LAK ΔSCF on r2SCAN geometries run on low-density non-crystalline InGaZnO4 (mass density 4.75 g/cm³), O atom (neighbours Ga at 1.89 Å (which has 5 O), Zn at 1.97 Å (4 O), In at 2.04 Å (5 O)), pristine, quenched model 7 (remark: not checked against measurements; a learned potential made the glass) finished: O 1s core-level shift (CLS) from the mean O binding energy in the pristine film = -0.34 eV